r2SCAN gives tetragonal Sr2GeP4 in No. 116 a calculated least direct gap of 0.40 eV.
PBE gives cubic AlLi2Ge in No. 216 a density of 2.87 g/cm³, an energy above competing phases of 153 meV/atom, a cohesive energy of 2.74 eV/atom and a states at Fermi level of 0.60 per eV per atom.
r2SCAN+rVV10 gives Ni2Mn3V3O12 in P1 a formation energy of -2.19 eV per atom.
r2SCAN gives Ni2HfSb in P63/mmc a magnetic moment of 0.00 μB per atom.
r2SCAN+rVV10 predicts that rhombohedral HoLiS2 in No. 166 has a formation energy of -2.15 eV per atom.
r2SCAN gives cubic KRb2BF6 in No. 225 a formation energy of -2.82 eV per atom.
r2SCAN predicts that rhombohedral LaRbS2 in No. 166 has an electronic permittivity by r2SCAN of 4.37.
r2SCAN gives triclinic iron oxyhydroxide in No. 1 a largest atomic moment of 3.85 μB, a magnetisation of 0.96 T and a lead of parallel spins over the best other order of -210 meV per magnetic atom. Experiment gives FeO(OH) (α (goethite), Pnma) an ordered moment of 4 μB (for Fe). Experiment gives FeO(OH) (goethite, Pnma) a saturation magnetisation of 0.0025 T (weak moment from uncompensated spins at vacancies).